DFT results

1. As2O3 in P42/n: r²SCAN+rVV10 electron band mass 1.10 m_0
2. K₂LaNpO₆ in Fm-3m: r²SCAN shifted to the HSE06 gap+SOC static refractive index n(0) 1.97, high-frequency relative permittivity 3.90, index of refraction at 589 nm 2.04, Abbe value 19, direct-transition absorption onset at α = 1 × 10⁴ cm⁻¹ 3.27 eV, calculated absorption threshold measured from the band-gap energy 0.52 eV
3. Y₃Mn₂Ni₇ in R-3m: r2SCAN Mn–Ni nearest-neighbor distance 2.46 angstrom, closest Ni–Ni contact distance 2.49 angstrom, Y–Ni nearest-neighbor distance 2.88 angstrom, Y–Mn nearest-neighbor distance 2.93 angstrom
4. Cs₄NiAs₂ in R-3m: r²SCAN+rVV10 electron band mass 2.90 m_0